First-principles data

compound; system; theory; remark; carbon–carbon distance in the transition structure (bond being broken) [Å]; imaginary frequency of the transition state (magnitude, rigid slab) [cm⁻¹]; net atomic Bader charges summed over the adsorbate in the transition state [e]; ZPE difference between transition state and initial state [eV]
the reaction CH2C(C)CH* → CH2CC* + CH* on Al/Cu-terminated η2-CuAl(001) (axes b < c < a); -; rev-vdW-DF2; -; 2.01; 373; -3.43; -0.09
surface reaction CCF₂_ads → CF₂_ads + C_ads over Rh(100); -; rev-vdW-DF2; -; 2.00; 509; -0.55; -0.06
the reaction CH3C(C)C(C)CH3* → 2 CH3CC* on Ru/Si-terminated CsCl-type RuSi(110) precovered with 14.4 Si per nm²; 0.97 nm² cell; rev-vdW-DF2; "the surface itself rearranges; the barrier may be too low, as DFT didn't follow the whole path"; 3.16; 41; -1.98; -0.16
the reaction CH2C(C)CH2* → CH2CC* + CH2* on Al-terminated Ni2Al3(10-11); -; rev-vdW-DF2; -; 2.24; 273; -3.19; -0.11